DFT results

| compound | space group | functional | interband ε2 (0.5 eV) | interband ε2 (0.75 eV) | interband ε2 (1 eV) | interband ε2 (1.25 eV) | interband ε2 (1.5 eV) | interband ε2 (2 eV) |
|---|---|---|---|---|---|---|---|---|
| MnCoGa2 | #139 | r2SCAN | 15 | 20 | 37 | 40 | 41 | 24 |
| YSc3S4 | #65 | r2SCAN | 8.0 | 3.1 | 2.1 | 1.8 | 1.6 | 1.4 |